Calculated properties

compound & space group & system & theory & remark & result \\
\hline
gas-phase electron-impact dissociative ionization e + LaCl$_{2}$ → LaCl⁺ + Cl + 2e & - & - & r²SCAN-D4//ωB97X-D3(BJ) & not checked against measurements & thermochemical onset at 0 K 10.93 eV \\
V_O + Cl near the interface of a-SiO$_{2}$ on a-InGaZnO$_{4}$ & - & depth in a-SiO$_{2}$ = 0.3 Å, relative to interface 1 & HSE06 & one site in one model; a nearby site is lower; a lower state of another sort isn't counted; not checked against measurements & ΔE$_{pass}$ relative to Cl$_{2}$ molecules, E$_{F}$ at mid-gap of a-InGaZnO$_{4}$ (negative = exothermic) -0.46 eV; passivation reaction energy at the midgap Fermi level of amorphous InGaZnO$_{4}$, HCl consumed and 1/2 H$_{2}$ formed (negative if exothermic) 0.52 eV \\
NiSi & Pnma & interstitial B, most stable site, B next to 4 Si and 6 Ni & r2SCAN & rough, from a coarse k-mesh & V$_{rel}$ 5.6 Å3 \\
monoclinic P21/c ZrO$_{2}$ with 12.5% of the cation sites substituted by Mo and 6.25% left vacant for charge compensation & - & no applied stress, one SQS realization with cell contents Zr$_{26}$Mo$_{4}$O$_{64}$ & r²SCAN+rVV10 & not checked against measurements & average high-frequency dielectric constant ε$_{∞}$ 5.07 \\
SO2 adsorbed on α-quartz SiO2(0001) with 9.7 geminal silanols per nm² & - & coverage 0.70 per nm², intact & HSE06-D3//r²SCAN+rVV10 & the same calculation in r2SCAN+rVV10 missed its lab check & adsorption energy E$_{ads}$ (negative = exothermic) -0.35 eV \\
bare monoclinic HfO2(-111) & - & surface O atom (bonded to 3 Hf; 2.5 Å below the surface's top heavy atom; one of 3 alike) & r²SCAN+rVV10 & - & length of the shortest oxygen–hafnium bond 1.99 Å; largest bond length d(O–Hf) 2.19 Å \\
Pca2_1 Hf$_{0.5}$Zr$_{0.5}$O$_{2}$:(Al,Ge) with 6.25% Al and 3.12% Ge on the cation sublattice and 1.56% charge-compensating V_O on the O sublattice & - & at zero stress, single quasirandom Zr$_{15}$Hf$_{14}$Al$_{2}$GeO$_{63}$ supercell without domain walls, tensor axes: 1 long axis, 3 along P (P = 0 in fluorite) & HSE06 & not checked against measurements; the polar phase is strongly distorted & d$_{33}$,f of a substrate-clamped film along the c axis -3.86 pm/V \\
MoBr$_{4}$* on Br-precovered Mo(110), 5.3 Br nm⁻² & - & periodic surface cell of 1.12 square nanometres & RPBE//rev-vdW-DF2 & the same calculation in rev-vdW-DF2 missed its lab check on clean surfaces; it may split as it lands; an adsorbed state may be short-lived & coverage-induced change in adsorption energy from the clean surface (positive if weaker) 3.53 eV \\
CuAu-ordered GaAlAs2 & P-4m2 & interstitial Ag, an ordered alloy & r2SCAN & - & silver Bader net charge at a total defect charge of +1 0.07 e \\
gaseous RhOCl⁻ & - & quartet, anion of: chlorooxorhodium & ωB97M-V//ωB97X-D3(BJ) & the doublet is spin-contaminated, so the true gap may differ much & relative electronic energy of the doublet state (quartet = 0) 0.34 eV \\
anatase TiO$_{2}$ & - & O-site N, charge +2, spin 1/2, about Cs symmetry, nucleus: Ti with 5 O at 1.84 to 1.96 Å and 1 N at 2.08 Å, 2.08 Å from the atom with the most spin & DD-PBE0 on HSE06 geometries & this charge is never the stable one & isotropic part of the ⁴⁷Ti hyperfine tensor 2.39 MHz; A$_{dip}$(⁴⁷Ti) (A∥ = A$_{iso}$ + 2A_dip) 0.20 MHz; ⁴⁷Ti QCC 35.6 MHz; N↑ − N↓ in the atom's Voronoi cell -0.006 electrons \\
pristine Ru(0001) & - & reaction HfCp(NMe2)3 → C11H22HfN3* + H* (by C-H scission; HfCp(NMe2)3 = (cyclopentadienyl)tris(dimethylamido)hafnium) at a full inhibitor layer of iodoethane (bound by EtI → C2H4* + I* + ½ H2; 2.5 per nm²), lateral cell area 1.57 nm², under 10 Pa of gas & transition-state theory on r²SCAN+rVV10 & not checked against measurements; an unconfirmed saddle; with estimated vibrations & activation energy for reaction out of the adsorbed state from the Arrhenius equation at 250 °C 0.60 eV; base-10 logarithm of the Arrhenius A factor for reaction from the adsorbed precursor state in s⁻¹ at 250 °C 8.4; log10 of the rate constant from the adsorbed state in s⁻¹ at 250 °C 2.6; log10 of the reaction probability at 250 °C -8.6 \\
initially clean TiN(100) after adsorption of 22.4 F atoms per nm² & - & reaction F(g) → F(surface), in-plane supercell area: 0.71 nm2 & RPBE//r²SCAN+rVV10 & not checked against measurements; a rebuilt layer, which a real surface needn't reach; the slab may be too thin & ΔE$_{r}$ averaged over coverage from 0 to this value -4.51 eV \\
L12 Al$_{3}$Lu & - & - & RPBE + Boltzmann transport with electron-phonon scattering & the same calculation in r2SCAN missed its lab check & phonon-limited electrical resistivity at 295 K 9.13 μΩ cm; λ$_{mfp}$ at 295 K, from ρλ/ρ$_{e}$-ph 13.7 nm \\
180° wall with an (010) wall plane in the polar o-phase (Pca2_1) of ZrO$_{2}$ & - & with the tetragonal pattern reversed and the polar layers in register, which is locally Pbca, strained across the polar axis by 0% along a and +1.5% along b & r²SCAN+rVV10 & not checked against measurements & σ$_{DW}$ -7.2 mJ/m²; DW motion barrier, whole wall one step, O crossing the cation plane 200.2 mJ/m²; field that removes the barrier for the whole wall to move at 0 K (with oxygen crossing the cation plane) 12 MV/cm; polarization change across the domain wall, with oxygen crossing the cation plane 134.4 μC cm⁻²; expansion normal to the domain wall -3 pm \\
4H-SiC & P6$_{3}$mc & Si-site Mn, h configuration on the Si sublattice, M(q = +1) = 2 μ_B, M(q = 0) = 3 μ_B & HISS & such barriers missed their lab check, and real ones can be far lower & classical thermal barrier for hole capture from the 1D configuration-coordinate model, starting charge state 0 0.57 eV; Marcus hole-capture barrier, q = 0 0.42 eV \\
wurtzite ZnO with uncompensated vacancies on 6.25% of the O sites & - & stress-free, Zn48O45 cell, uniform polarization reversal through the layered hexagonal structure & HSE06 on r²SCAN+rVV10 geometries & - & calculated band-gap energy (at the transition state) 2.68 eV \\
gaseous InCl(NMe2)2 & - & name: chlorobis(dimethylamido)indium & ωB97X-D3(BJ) & - & r(In-Cl) 2.329 Å; central atom–ligand distance d(In–N) 1.988 Å; bond angle ∠(Cl–In–N) 114 °; angle between two In–N bonds 131 ° \\
wurtzite GaN with Sr on 8.33% of the cation sites and Si on 8.33% of the cation sites & - & stress-free, one quasi-random Ga40Sr4Si4N48 cell & r²SCAN+rVV10 & not checked against measurements & a lattice parameter 3.216 Å; lattice constant c 5.244 Å \\
the reaction Al(CH3)3* + WF6* → Al(CH3)3F* + WF5* on W(110) & - & - & harmonic transition-state theory on rev-vdW-DF2 & this method missed its lab check on barriers; a pose with a barely broken bond is lower; no saddle, as the path falls straight to the products; further bonds break past the saddle & log10 of the reverse reaction rate per site in s⁻¹ at unit coverages and 300 °C -1.7 \\
slab model of the orthorhombic Pca21 Hf$_{0.5}$Zr$_{0.5}$O$_{2}$ (111) surface (free-standing, 4 cation layers) & - & 1 × (F⁻ adsorbate on the positive side, substitutional F at an O site on the negative side) per 45 Å² cell, Hf and Zr occupying alternate planes, polar along c & r²SCAN+rVV10 & not checked against measurements & avg. F bond length (F CN = 2, negative polar face) 2.17 Å; average Bader charge of F bonded to 2 cations at the negative polar face -0.78 e; avg. O bond length (O CN = 2, negative polar face) 1.99 Å; average Bader charge of O bonded to 2 cations at the negative polar face -1.26 e; avg. O bond length (O CN = 3, negative polar face) 2.15 Å; average Bader charge of O bonded to 3 cations at the negative polar face -1.33 e \\
Ti-doped polar orthorhombic Hf$_{0.5}$Zr$_{0.5}$O$_{2}$ (Pca2₁) with Ti on 12.5% of cation sites & - & film orientation (001), biaxial strain 0%, alloy model: one Hf$_{14}$Zr$_{14}$Ti$_{4}$O$_{64}$ SQS, domain state: single, tensor axes: 1 = long axis, 3 = P direction from the fluorite reference & r2SCAN & not checked against measurements & d33,f (clamped film, out-of-plane) -6.02 pm/V \\
beta-Ga$_{2}$O$_{3}$ & C2/m & Li interstitial defect, q = +1, without phonon-carrier scattering, orientational average & r²SCAN + T-matrix and Boltzmann transport & this method missed its lab check on dopants that give free carriers; the defect's scattering is probably a little low & critical defect concentration for a 10% drop in κ$_{L}$ at 300 K 7e+19 per cm³ \\
gaseous TeCl(NEtMe) & - & name: chloro(ethylmethylamido)tellurium & ωB97M-V//ωB97X-D3(BJ) & not checked against measurements & vertical IE 8.26 eV; vertical electron affinity (VEA) 0.18 eV; adiabatic electron affinity 1.50 eV \\